Computed values

CsRbBi2 [P21/c]; r²SCAN; modulus of rigidity: 5 GPa; E: 13 GPa
V2MnOs [Fm-3m]; r²SCAN; modulus of rigidity: 107 GPa; E: 266 GPa
K6Na6WO6 [R-3]; r²SCAN; modulus of rigidity: 4 GPa; E: 12 GPa
Li3NiIr5Zn [Cm]; r²SCAN; modulus of rigidity: 81 GPa; E: 213 GPa
MgCu6Zn5 [P3m1]; r²SCAN; modulus of rigidity: 38 GPa; E: 101 GPa
Hf4V3C3Cl7F [P3m1]; r²SCAN; modulus of rigidity: 22 GPa; E: 54 GPa
Ca2Pd4Sn3 [Cmce]; r²SCAN; modulus of rigidity: 28 GPa; E: 77 GPa
Cs2NaP3O9 [R3]; r²SCAN; modulus of rigidity: 11 GPa; E: 29 GPa
Ba3CrO5 [P4/ncc]; r2SCAN+U; modulus of rigidity: 38 GPa; E: 95 GPa
KNiO2 [Pbca]; r2SCAN+U; modulus of rigidity: 27 GPa; E: 70 GPa
Na2Li2Zn15 [R-3m]; r²SCAN; modulus of rigidity: 38 GPa; E: 94 GPa
BaSrAu3 [Cmcm]; r²SCAN; modulus of rigidity: 18 GPa; E: 49 GPa